According to r2SCAN meta-GGA, an O atom (bonded to 1 Ga and 3 Zn; 3.32 Å from the defect) at an O vacancy holding one H (charge +1; as H on metal; the missing O was bonded to 3 In and 1 Zn; nearest metals In at 2.1 Å, In at 2.3 Å, In at 2.4 Å, Zn at 2.4 Å and Zn at 3.0 Å) in InGaZnO4 (amorphous) (remark: not checked against measurements; a learned potential made the glass; without the cell's charged background, about 0.2 eV higher per unit of positive charge; with the core hole its sign may differ) has an initial-state O 1s binding-energy shift (relative to its element's mean in the defect-free film) of 0.48 eV and an initial-state O 1s binding-energy shift (relative to the same atom without the defect) of 0.05 eV.